First-principles data

Cd₂Pb₂S₃Te in Pm; HSE06 hybrid DFT; theoretical max. energy gap near EF: 1.745 eV; theoretical occupied-unoccupied gap: 1.745 eV
Al₂GaInP₄ in I-42m; r2SCANh; theoretical max. energy gap near EF: 2.427 eV; theoretical occupied-unoccupied gap: 2.427 eV
IrZnF₆ in R-3; HSE06 hybrid DFT; theoretical max. energy gap near EF: 2.097 eV; theoretical occupied-unoccupied gap: 2.059 eV; largest on-site spin moment: 0.793 Bohr magnetons
AlInBP₃ in P3m1, Ge_P defect (next to 1 B), 1 in 27; r2SCAN-L; theoretical max. energy gap near EF: 0.286 eV; theoretical occupied-unoccupied gap: 0.000 eV
SiO₂ in Ibam, Re_Si defect (site 1 of 2), 1 in 12; HSE06 hybrid DFT; theoretical max. energy gap near EF: 3.041 eV; theoretical occupied-unoccupied gap: 2.714 eV; total magnetization of the cell: 1 Bohr magnetons [measured: undoped SiO2 (phase not stated): band gap 9.0 eV (indirect)]
Mo4S3Se3Te2 in Cm; M06-SX; theoretical max. energy gap near EF: 0.928 eV; theoretical occupied-unoccupied gap: 0.928 eV
AgLaCaSe₃ in P2₁/m, neutral Va_Ca defect, 24-atom cell; r2SCAN+D4; theoretical max. energy gap near EF: 1.258 eV; theoretical occupied-unoccupied gap: 0.000 eV
H₂CuFe₂As₂O₁₀ in P-1, neutral Va_O defect (next to 1 H), 34-atom cell; HSE06 hybrid DFT (remark: not the ground state; doubtful); theoretical max. energy gap near EF: 3.092 eV; theoretical occupied-unoccupied gap: 3.092 eV; total magnetization of the cell: 18 Bohr magnetons; largest on-site spin moment: 4.266 Bohr magnetons